Computed values

GaSb, Te_Sb, charge +1, no free-carrier scattering, 1e20 defects/cm³ / HSE06 (partly with r2SCAN force constants) + T-matrix and Boltzmann transport (remark: the same calculation in r2SCAN missed its lab check on dopants that give free carriers; the defect's scattering is probably a little low) / 300 K lattice thermal conductivity with phonon MFPs boundary-limited to 20 nm 4.56 W/m·K / 300 K lattice thermal conductivity with phonon MFPs boundary-limited to 100 nm 10.7 W/m·K / 300 K lattice thermal conductivity with phonon MFPs boundary-limited to 1000 nm 22.8 W/m·K
beta-carborundum, carbon-site erbium, 1×10²⁰ cm⁻³ defects in the +3 charge state, Er displaced on relaxation into an interstitial–vacancy-like pair, without phonon–carrier scattering / PBEsol (partly with r2SCAN force constants) + T-matrix and Boltzmann transport (remark: the same calculation in r2SCAN missed its lab check on dopants that give free carriers; the defect's scattering is probably a little low; may not be converged in the phonon mesh; from a small supercell, whose images affect the defect strongly) / 300 K lattice thermal conductivity with phonon MFPs boundary-limited to 20 nm 24.4 W/m·K / 300 K lattice thermal conductivity with phonon MFPs boundary-limited to 100 nm 45.1 W/m·K / 300 K lattice thermal conductivity with phonon MFPs boundary-limited to 1000 nm 61.8 W/m·K
BN in F-43m, interstitial H, neutral, 1 unpaired electron, 1e20 defects/cm³ / PBEsol (partly with r2SCAN force constants) + T-matrix and Boltzmann transport (remark: the same calculation in r2SCAN missed its lab check; leaves out scattering by the defect's spin or reorientation; from a small supercell, whose images affect the defect strongly) / LTC at room temperature with the defect modelled as massless and altering only the interatomic force constants 581 W/m·K
wurtzite BeO in P6₃mc, Si_Be, neutral, 1e20 defects/cm³ / HSE06 (partly with r2SCAN force constants) + T-matrix and Boltzmann transport (remark: the same calculation in r2SCAN missed its lab check) / phonon thermal conductivity normal to the c-axis at room temperature 130 W/m·K / c-axis lattice thermal conductivity κ_L at room temperature 143 W/m·K
zinc blende Ge₀.₅Si₀.₅, Fᵢ, ordered model, charge -1, no free-carrier scattering, 1e20 defects/cm³ / PBEsol (partly with r2SCAN force constants) + T-matrix and Boltzmann transport (remark: the same calculation in r2SCAN missed its lab check on dopants that give free carriers; the real, disordered material conducts heat much less well) / 300 K lattice thermal conductivity with phonon MFPs boundary-limited to 20 nm 8.23 W/m·K / 300 K lattice thermal conductivity with phonon MFPs boundary-limited to 100 nm 18.6 W/m·K / 300 K lattice thermal conductivity with phonon MFPs boundary-limited to 1000 nm 39.1 W/m·K
AlN, Si_Al, charge +1, no free-carrier scattering, 1e20 defects/cm³, averaged over directions / PBEsol (partly with r2SCAN force constants) + T-matrix and Boltzmann transport (remark: the same calculation in r2SCAN missed its lab check on dopants that give free carriers; the defect's scattering is probably a little low) / phonon thermal conductivity at room temperature with defect-induced force-constant changes but no mass difference 276 W/m·K
rutile GeO2 in P42/mnm, P on Ge's site, charge +1, no free-carrier scattering, 1e20 defects/cm³, averaged over directions / r2SCAN + T-matrix and Boltzmann transport (remark: this method missed its lab check on dopants that give free carriers; the defect's scattering is probably a little low) / 300 K lattice thermal conductivity with phonon MFPs boundary-limited to 20 nm 13.8 W/m·K / 300 K lattice thermal conductivity with phonon MFPs boundary-limited to 100 nm 24.6 W/m·K / 300 K lattice thermal conductivity with phonon MFPs boundary-limited to 1000 nm 37.9 W/m·K
C in Fd-3m, O on C's site, neutral, 2 unpaired electrons, 1e20 defects/cm³ / r2SCAN + T-matrix and Boltzmann transport (remark: this method missed its lab check; leaves out scattering by the defect's spin or reorientation) / 300 K lattice thermal conductivity with phonon MFPs boundary-limited to 20 nm 63.0 W/m·K / 300 K lattice thermal conductivity with phonon MFPs boundary-limited to 100 nm 170 W/m·K / 300 K lattice thermal conductivity with phonon MFPs boundary-limited to 1000 nm 370 W/m·K
β-Ga₂O₃, C_Ga, tetrahedral Ga site, charge +1, C relaxed off the site, no free-carrier scattering, 1e20 defects/cm³, axes b < c < a / r2SCAN + T-matrix and Boltzmann transport (remark: this method missed its lab check on dopants that give free carriers; the defect's scattering is probably a little low) / lattice thermal conductivity κ_lat in the [100] direction at room temperature 11.8 W/m·K / κ_ph (∥ b, T = 300 K) 18.3 W/m·K / lattice thermal conductivity perpendicular to the ab plane at room temperature 15.3 W/m·K
β-Si₃N₄, Sb_Si, charge +1, no free-carrier scattering, 1e20 defects/cm³ / PBEsol (partly with r2SCAN force constants) + T-matrix and Boltzmann transport (remark: the same calculation in r2SCAN missed its lab check on dopants that give free carriers; the defect's scattering is probably a little low; may not be converged in the phonon mesh; this method makes the pure crystal's conductivity far too high) / phonon thermal conductivity normal to the c-axis at room temperature 46.6 W/m·K / c-axis lattice thermal conductivity κ_L at room temperature 86.1 W/m·K
bixbyite In₂O₃ in Ia-3, Zr_In, C2-symmetric In site, charge +1, no free-carrier scattering, 1e20 defects/cm³ / HSE06 (partly with r2SCAN force constants) + T-matrix and Boltzmann transport (remark: the same calculation in r2SCAN missed its lab check on dopants that give free carriers) / κ_lat at room temperature with the defects modeled as pure mass disorder 12.7 W/m·K
Si, Arᵢ, neutral, 1e20 defects/cm³ / r2SCAN + T-matrix and Boltzmann transport (remark: this method missed its lab check) / LTC at room temperature with the defect modelled as massless and altering only the interatomic force constants 107 W/m·K
diamond-cubic Ge in Fd-3m, O on Ge's site, charge -2, O relaxed off the site, like an interstitial beside a vacancy, no free-carrier scattering, 1e20 defects/cm³ / HSE06 (partly with r2SCAN force constants) + T-matrix and Boltzmann transport (remark: the same calculation in r2SCAN missed its lab check on dopants that give free carriers; rough, as its electronic state depends on the k-points; rough, as an atom is too loosely held to be harmonic; rough, as it relaxed to another structure than r2SCAN's; that move may be an artifact of one k-point) / κ_lat at room temperature with the defects modeled as pure mass disorder 57.7 W/m·K / phonon thermal conductivity at room temperature with defect-induced force-constant changes but no mass difference 24.1 W/m·K
monoclinic HfO₂, N_O, threefold O site, charge -1, no free-carrier scattering, 1e20 defects/cm³, axes a < b < c / PBEsol (partly with r2SCAN force constants) + T-matrix and Boltzmann transport (remark: the same calculation in r2SCAN missed its lab check on dopants that give free carriers; the defect's scattering is probably a little low; the host's anharmonic force constants fit less well than usual) / lattice thermal conductivity κ_lat in the [100] direction at room temperature 12.7 W/m·K / κ_ph (∥ b, T = 300 K) 14.6 W/m·K / lattice thermal conductivity perpendicular to the ab plane at room temperature 11.0 W/m·K
zinc-blende BP in F-43m, interstitial C, charge +1, 1 unpaired electron, no free-carrier scattering, 1e20 defects/cm³ / HSE06 (partly with r2SCAN force constants) + T-matrix and Boltzmann transport (remark: the same calculation in r2SCAN missed its lab check on dopants that give free carriers; leaves out scattering by the defect's spin or reorientation; from a small supercell, whose images affect the defect strongly) / 300 K lattice thermal conductivity with phonon MFPs boundary-limited to 20 nm 27.5 W/m·K / 300 K lattice thermal conductivity with phonon MFPs boundary-limited to 100 nm 61.1 W/m·K / 300 K lattice thermal conductivity with phonon MFPs boundary-limited to 1000 nm 107 W/m·K
m-ZrO₂, In_Zr, charge -1, no free-carrier scattering, 1e20 defects/cm³, axes a < b < c / r2SCAN + T-matrix and Boltzmann transport (remark: this method missed its lab check on dopants that give free carriers; the defect's scattering is probably a little low; the host's anharmonic force constants fit less well than usual) / lattice thermal conductivity κ_lat in the [100] direction at room temperature 9.93 W/m·K / κ_ph (∥ b, T = 300 K) 11.6 W/m·K / lattice thermal conductivity perpendicular to the ab plane at room temperature 8.86 W/m·K